Computed values

rhombohedral perovskite AlBiO3
functional: LDA
volume: 10.8 Å³ per atom

strontium silver platinum silicide SrAgPtSi2 in #119
functional: HSE06
volume: 19.1 Å³ per atom

Ca2HfZrAs4 in P2/m
functional: PET-OMat-S (machine-learned potential)
volume: 23.1 Å³ per atom

CoPtNi2GeSi in P4mm
functional: HSE06
volume: 12.2 Å³ per atom

scandium hafnium tin nitride ScHfSnN in #187
functional: r2SCAN
volume: 16.7 Å³ per atom

Ti-Au-Cu compound TiAu2Cu in #123
functional: r2SCAN
volume: 15.7 Å³ per atom

Sc-Ni-Zn-In compound Sc3Ni6Zn2In in #71
functional: HISS
volume: 14.0 Å³ per atom

Al3P2As in I-4m2, +1% biaxial strain in the (001) plane
functional: PET-OMAD-S+D3(BJ) (machine-learned potential)
volume: 20.9 Å³ per atom